Calculated properties

r2SCAN+rVV10 run on TiMnOsAl in F-43m, (331) surface finished: surface energy = 2.50 J/m²
r2SCAN meta-GGA run on NaFe4N4 (100) surface in I4/m finished: surface energy = 1.12 J/m²
r2SCAN+U run on SrYCuFeO5 (110) surface in P4mm finished: surface energy = 2.31 J/m²
r2SCAN meta-GGA run on LaThCo4B4 in Cmmm, (031) surface, no spin finished: surface energy = 2.12 J/m²
r2SCAN+U+rVV10 run on CdMnGeO4 (110) surface in Pnma finished: surface energy = 1.22 J/m²
r2SCAN meta-GGA run on Co3NiAlSi3 (100) surface in P1, without spin polarization finished: surface energy = 2.08 J/m²
r2SCAN meta-GGA run on InGe2As in I-42d, (101) surface finished: surface energy = 0.67 J/m²
r2SCAN meta-GGA run on TiTaMn6 (211) surface in Fm-3m finished: surface energy = 1.98 J/m²